DFT results

- InGaZnO4 (amorphous, surface OH: 6.9 nm⁻²), band of the bend of OH bonded to Ga (the lower in wavenumber of 2 such; one mode per cell) at the reacting site before the step O-ZrCl3* + H2O → O-ZrCl2(OH)* + HCl (earlier: ZrCl4 binds at O-H and loses Cl as HCl), 1.2 nm² cell: DFT-PBEsol (remark: not checked against measurements; one small patch, and a learned potential made the glass; other bonds also changed, which the equation doesn't show) infrared intensity (per cell, field normal to the surface) 12 km/mol
- α-cristobalite SiO2(101) surface with 4.9 single silanol groups per nm², band of the rock of CH3 bonded to Si (mixed with the antisymmetric Si-C stretch of CH3 bonded to Si; the 2nd highest in wavenumber of 3 such; 2 modes per cell) at the reacting site before the step O-SiMe3* + ZnEt2 → O-ZnEt* + SiMe3Et (earlier: SiMe3(NMe2) binds at O-H and loses NMe2 as HNMe2), 1.6 nm² cell: DFT-PBEsol (remark: not checked against measurements) infrared intensity (per cell, field normal to the surface) 0.0 km/mol
- otherwise H-covered Si(110), band of the umbrella of GeH3 bonded to Ge (mixed with the umbrella of GeH3 bonded to Si; one mode per cell) at the reacting site after the step Ge2H6(g) → GeH3* + GeH3* (at two bonded surface atoms (bare Si and bare Ge)), 1.3 nm² cell: r2SCAN+rVV10 (remark: not checked against measurements; the product may have lower forms) infrared intensity (per cell, field normal to the surface) 6.5 km/mol
- bare Mo(110) surface, band of the antisymmetric Mo-C stretch of C bonded to three Mo, O and W (the 3rd highest in wavenumber of 3 such; one mode per cell) at the reacting site after the step W(CO)6 → W(CO)5* + CO*, 1.1 nm² cell: DFT-PBEsol (remark: not checked against measurements; the product may have lower forms) infrared intensity (per cell, field normal to the surface) 0.0 km/mol
- Ru(0001) covered by a quarter monolayer of hcp-hollow O in a (2×2) structure, band of the C-H stretch of CH3 bonded to Al and Ru (the lower in wavenumber of 2 such; one mode per cell) at the reacting site after the step AlMe3 → AlMe2* + Me*, 1.0 nm² cell: DFT-PBEsol (remark: not checked against measurements; the product may have lower forms) infrared intensity (per cell, field normal to the surface) 3.1 km/mol
- β-Si3N4(0001) with 6.0 NH2 and 6.0 NH per nm², band of the Si-N stretch of NH2 bonded to Si (mixed with the motion of the slab's own bonds; 7 modes per cell) at the reacting site before the step N-H* + HfI4 → N-HfI3* + HI, 1.5 nm² cell: DFT-PBEsol (remark: not checked against measurements) infrared intensity (per cell, field normal to the surface) 95 km/mol
- bare Ir(111) surface, band of the scissor of CH2 bonded to C and Ir (2 modes per cell) at the reacting site after the step ZnEt* → Zn* + Et* (earlier: ZnEt2 dissociates at its bond to Et), 1.0 nm² cell: DFT-PBEsol (remark: not checked against measurements; the product may have lower forms) infrared intensity (per cell, field normal to the surface) 0.6 km/mol
- hydroxylated monoclinic ZrO2(001), with 7.5 bridging OH per nm², band of the O-H stretch of hydrogen-bonded OH bonded to two Zr (the lower in wavenumber of 2 such; one mode per cell) at the reacting site after the step O-H* + SiMe3(NMe2) → O-SiMe3* + HNMe2, 1.1 nm² cell: rev-vdW-DF2 (remark: not checked against measurements; the product may have lower forms) infrared intensity (per cell, field normal to the surface) 3.8 km/mol
- bare Rh(111) surface, band of the antisymmetric deformation of CH3 bonded to two Rh (the higher in wavenumber of 2 such; one mode per cell) at the reacting site after the step OMe* → O* + CH3* (earlier: OMe is adsorbed alone), 1.0 nm² cell: r2SCAN+rVV10 (remark: not checked against measurements; the product may have lower forms) infrared intensity (per cell, field normal to the surface) 0.0 km/mol
- H-passivated Si0.5Ge0.5(100)-2×1 surface with one H atom per dimer atom, band of the Hf-Si stretch of Si bonded to three Ge and Hf (mixed with the motion of the slab's own bonds; one mode per cell) at the reacting site after the step Si-H* + HfCl4 → Si-HfCl3* + HCl, 1.2 nm² cell: DFT-PBEsol (remark: not checked against measurements; one random arrangement of the alloy; the product may have lower forms; less sure, as it couples to atoms that were held) infrared intensity (per cell, field normal to the surface) 14 km/mol
- germanium (100)-(2×1) surface with one SH group and one hydrogen atom per dimer and the groups lined up on one side of the row, band of the bend of SH bonded to Ge (2 modes per cell) at the reacting site before the step S-H* + MoO2Cl2 → S-MoO2Cl* + HCl, 1.3 nm² cell: DFT-PBEsol (remark: not checked against measurements; rough, from few k-points) infrared intensity (per cell, summed over both in-plane directions) 300 km/mol
- hydroxylated monoclinic HfO2(001) (bridging OH density 7.6 nm⁻²), band of the antisymmetric Hf-O stretch of O bonded to three Hf (mixed with the Hf-O stretch of O bonded to two Hf; the 3rd highest in wavenumber of 3 such; one mode per cell) at the reacting site after the step O-H* + (O)2HfCl2* → (O)3HfCl* + HCl (earlier: HfCl4 binds at O-H and loses Cl as HCl, then the grafted group loses Cl as HCl to another O-H; one surface proton had also moved), 1.1 nm² cell: rev-vdW-DF2 (remark: not checked against measurements; the product may have lower forms) infrared intensity (per cell, field normal to the surface) 0.0 km/mol
- hydroxylated α-Al2O3(0001) (15.3 bridging OH/nm²), band of the antisymmetric Hf-O stretch of O bonded to two Al and Hf (mixed with the skeletal bend at Al bonded to six O; one mode per cell) at the reacting site before the step O-H* + (O)2HfCl2* → (O)3HfCl* + HCl (earlier: HfCl4 binds at O-H and loses Cl as HCl, then the grafted group loses Cl as HCl to another O-H), 1.4 nm² cell: r2SCAN+rVV10 (remark: not checked against measurements; less sure, as it couples to atoms that were held) infrared intensity (per cell, field normal to the surface) 46 km/mol
- GaN(10-10) fully covered with Ga–NH2 and N–H groups (one adsorbate per top-layer Ga or N), band of the symmetric N-H stretch of weakly hydrogen-bonded NH2 bonded to Ga (4 modes per cell) at the reacting site before the step N-H* + HfCl4 → N-HfCl3* + HCl, 1.0 nm² cell: DFT-PBEsol (remark: not checked against measurements; rough, from few k-points) infrared intensity (per cell, summed over both in-plane directions) 710 km/mol
- AlN(10-10) fully covered with Al–NH2 and N–H groups (one adsorbate per top-layer Al or N), band of the wag of NH2 bonded to Hf (mixed with the rock of NH2 bonded to Hf; one mode per cell) at the reacting site before the step N-H* + N-Hf(NH2)3* → (N)2Hf(NH2)2* + NH3 (earlier: HfCl4 binds at N-H and loses Cl as HCl, then NH3 replaces the grafted group's Cl with NH2, releasing HCl (three times)), 0.9 nm² cell: r2SCAN+rVV10 (remark: not checked against measurements; less sure, as it couples to atoms that were held) infrared intensity (per cell, field normal to the surface) 10 km/mol
- (0001) face of 4H-SiC with each surface silicon capped by a single OH group, band of the O-H stretch of weakly hydrogen-bonded OH bonded to Mo and Si (2 modes per cell) at the reacting site after the step O-H* + MoO2Cl2 → O-MoO2Cl* + HCl, 1.0 nm² cell: r2SCAN+rVV10 (remark: not checked against measurements; an idealized termination; the product may have lower forms) infrared intensity (per cell, field normal to the surface) 22 km/mol